Relaxed structures from a DFT study of C on B's site next to a vacancy of N in BN (P63/mmc); at the measured lattice

They can include metastable forms, forms that only their symmetry keeps from distorting, and reference structures, such as a clean host or a free molecule. Many lattices were held, and may come from another functional. Learned potentials proposed many of the starting structures, and made any amorphous part.

A supercell with the defect (83 B, 1 C and 83 N atoms, charge -1, net moment 1 μB), relaxed in HSE06:
167
Lattice="-8.764 6.5056 -6.661 -8.764 6.5056 6.661 8.764 6.5056 -6.661" pbc="T T T"
C -0.228 12.063 -11.636
N -0.991 13.466 -11.644
N -2.76 11.41 -10.633
B -2.524 11.55 -9.024
N -1.24 12.291 -8.62
N -2.499 10.097 -8.503
B -0.018 11.577 -8.475
N -3.771 12.3 -8.507
B -1.248 13.708 -8.48
B -3.736 9.401 -8.392
B -1.264 9.401 -8.404
B 1.244 9.404 -8.357
N -5.003 10.121 -8.39
N 0.001 10.12 -8.419
B -4.993 11.578 -8.394
B -3.757 13.717 -8.41
N -2.501 14.452 -8.428
B -6.247 9.403 -8.346
B 3.755 9.4 -8.323
N 2.505 10.122 -8.341
N -6.262 12.292 -8.303
B -6.258 13.736 -8.3
N -5.01 14.459 -8.308
B -5.006 15.898 -8.308
N -6.26 16.627 -8.302
N -3.769 5.121 -5.007
N -1.263 5.087 -5.014
N 1.236 5.052 -5.035
N -6.286 5.172 -5.01
B -2.506 5.828 -5.009
B -0.002 5.793 -5.02
B 2.499 5.758 -4.999
B -5.01 5.865 -5.01
B -7.494 5.969 -5.011
N 0.022 7.24 -5.007
N 2.539 7.204 -4.968
N -4.955 7.311 -5.013
N -2.478 7.275 -5.007
N -7.383 7.373 -5.03
B 1.288 7.942 -4.995
B -8.674 7.959 -5.013
B -3.714 8.023 -5.015
B -1.223 7.983 -5.013
B -6.168 8.076 -5.022
N 3.811 9.334 -4.982
N -8.726 9.411 -5.009
N -1.233 9.429 -5.016
N 1.281 9.387 -5.003
N -6.215 9.508 -5.017
N -3.733 9.472 -5.019
B -9.989 10.087 -4.992
B 0.025 10.129 -5.02
B 2.548 10.079 -5.003
B -7.492 10.182 -5.011
B -4.979 10.225 -5.021
B -2.482 10.177 -5.028
N -10.009 11.556 -4.984
N -7.521 11.636 -5.002
N -2.507 11.622 -5.022
N 0.005 11.573 -5.029
N -5.017 11.669 -5.016
B -8.783 12.341 -4.987
B -1.251 12.318 -5.036
B -6.286 12.391 -5.007
B -3.761 12.367 -5.028
N -8.808 13.809 -4.968
N -3.791 13.812 -5.02
N -1.273 13.764 -5.034
N -6.323 13.853 -4.999
B -5.055 14.547 -5.012
B -2.528 14.506 -5.029
B -7.594 14.603 -4.98
N -5.076 15.995 -5.009
N -7.652 16.094 -4.984
B -6.343 16.741 -5.004
N 3.719 5.014 -4.939
B 6.406 7.71 -4.909
B 3.828 7.883 -4.928
B -10.067 14.516 -4.904
B -8.981 16.86 -4.903
N 5.079 7.117 -4.809
N -10.115 15.977 -4.779
B 4.963 5.675 -4.564
B -11.407 16.612 -4.537
B -2.502 2.894 -1.653
B 0.006 2.895 -1.66
N -3.754 3.616 -1.657
N -1.25 3.617 -1.655
N 1.256 3.617 -1.664
B -6.264 5.064 -1.682
B -3.756 5.063 -1.657
N -7.509 5.785 -1.712
N -5.006 5.785 -1.665
N -2.503 5.786 -1.651
B -7.511 7.227 -1.705
B -5.006 7.231 -1.662
N -8.759 7.948 -1.717
N -6.255 7.953 -1.674
B -11.265 9.382 -1.701
B -8.762 9.388 -1.685
B -6.257 9.397 -1.662
N -12.518 10.115 -1.661
N -10.013 10.114 -1.68
N -7.509 10.118 -1.665
B -10.014 11.558 -1.656
B -7.51 11.564 -1.653
N -1.25 12.292 -1.661
B -6.261 13.737 -1.652
B -1.249 13.737 -1.654
N -15.02 14.458 -1.668
N -7.511 14.458 -1.66
N -5.006 14.459 -1.653
N -2.502 14.459 -1.652
B -1.25 5.063 -1.649
B 1.257 5.064 -1.646
N 0 5.786 -1.641
B -2.503 7.233 -1.644
B 0.001 7.232 -1.636
N -3.753 7.955 -1.649
N -1.252 7.956 -1.637
N 1.25 7.956 -1.632
B -3.754 9.401 -1.642
B -1.251 9.402 -1.639
B 1.252 9.4 -1.636
N -5.005 10.123 -1.649
N -2.502 10.125 -1.641
N 0 10.124 -1.642
B -15.022 11.566 -1.648
B -12.517 11.559 -1.649
B -5.005 11.569 -1.643
B -2.501 11.57 -1.648
B 0.001 11.57 -1.649
N -13.769 12.285 -1.645
N -11.265 12.281 -1.644
N -8.762 12.284 -1.649
N -6.258 12.29 -1.648
N -3.753 12.292 -1.646
B -13.765 13.734 -1.649
B -11.265 13.731 -1.642
B -8.765 13.734 -1.648
B -3.754 13.737 -1.648
N -10.013 14.45 -1.644
N -12.517 14.45 -1.642
N -6.242 5.021 1.642
B -4.986 5.726 1.646
B -7.502 5.764 1.629
N -7.528 7.211 1.623
N -5.022 7.178 1.632
B -6.276 7.916 1.626
B -8.78 7.957 1.622
N -11.305 9.446 1.642
N -8.794 9.404 1.626
N -6.303 9.362 1.628
B -10.041 10.146 1.637
B -7.539 10.11 1.624
B -12.562 10.182 1.649
N -2.413 2.742 1.684
B -3.68 3.513 1.681
N -3.722 4.989 1.667
B -2.499 5.765 1.686
N -2.523 7.222 1.714
B -3.788 7.923 1.682
N -3.824 9.354 1.748
B -5.062 10.08 1.71
N -7.51 5.786 5.005
B -7.506 7.233 4.999
N -8.761 7.954 4.998
